| formula | case | theory | lowest Wiberg bond order from Ru to the ligand's carboxyl O | highest Wiberg bond order from Ru to the ligand's carboxyl O | Wiberg bond order from Ru to water |
|---|---|---|---|---|---|
| aqueous [Ru(C2O4)2(H2O)2]⁻ | octahedral, doublet, ligand bound by 4 carboxyl O; ligand, in any protonation state: oxalate | ωB97M-V/SMD//B3LYP-D4 with no outer waters | 0.40 | 0.47 | 0.31 |